First-principles data

[PET-OMAD-S+D3(BJ) (machine-learned potential)] trigonal Ba1 Ca2 F6 in P-3m1, trigonal, biaxially strained by +1.6% in the (0001) plane: energy relative to the unstrained cell = 2.607 meV/atom, mean in-plane stress, positive in tension = 1.732 GPa
[PBE] hexagonal InGaO3, uniaxially strained by +1.5% along [0001], zero transverse strain: energy relative to the unstrained cell = 2.069 meV/atom, uniaxial stress, positive in tension = 3.869 GPa